Calculated properties

Al3In4P3As4 [Cm], mercury-on-aluminum substitution (site 2 of 3), 1 in 9 by DFT-PBEsol → substitution energy 1.66 eV